Calculated properties

* wurtzite CdSe (P63mc), (10-10) surface, 7.5 Å film: r²SCAN mean distance to the nearest neighbour 2.586 Å, distance between the film's outermost nuclei 5.571 Å, shortest distance between two atoms 2.545 Å
* lanthanum silver cadmium phosphide LaAgCdP2 (P3m1), Mg incorporated on the Ag sublattice (Mg_Ag), 1 of 9 replaced: MACE-MPA-0 (machine-learned potential) substitution energy -1.01 eV
* ilmenite NiTiO3 (R-3): PBEsol+U (remark: not the ground state) largest spin moment on one atom 1.752 μB; vs experimental value: ordered moment = 2.25 μB (ilmenite, for Ni)
* BiSbSe3 (Pmn21), ultrathin sheet, 1 layer thick: rVV10 computed band gap 0.85 eV